Computed values

hexagonal Sr2Br3I (P-6m2, #187), (10-10) in-plane biaxial strain of +2.25% / GLLB-SC / direction-averaged hole mass mh (harmonic mean) 2.867 m_0
monoclinic Sn3Si5 (C2/c, #15), -1.2% [100] uniaxial strain / GGA-PBE / direction-averaged hole mass mh (harmonic mean) 0.132 m_0 / strain energy per atom 1.274 meV/atom / uniaxial stress (tension positive) -1.317 GPa
tetragonal BiScAl2O6 (I-42m, #121) / GGA-PBEsol / direction-averaged hole mass mh (harmonic mean) 1.017 m_0
rhombohedral KBiTe2 (R-3m, #166) / GGA-PBE (remark: doubtful) / direction-averaged hole mass mh (harmonic mean) 1.146 m_0
rhombohedral Mg5S4Se (R3m, #160) / GGA-PBE / direction-averaged hole mass mh (harmonic mean) 0.715 m_0
rhombohedral Ba2LaTaO6 (R-3, #148), uniaxial ε_[0001] = -2.25%, ε⊥ = 0 / GGA-PBE (remark: doubtful) / direction-averaged hole mass mh (harmonic mean) 1.886 m_0
tetragonal Zn4GeSiO8 (I-4, #82), +3% [100] uniaxial strain / GGA-PBE (remark: doubtful) / direction-averaged hole mass mh (harmonic mean) 3.022 m_0
trigonal Sc2Ge2S5 (P-3m1, #164) / GGA-PBE / direction-averaged hole mass mh (harmonic mean) 0.571 m_0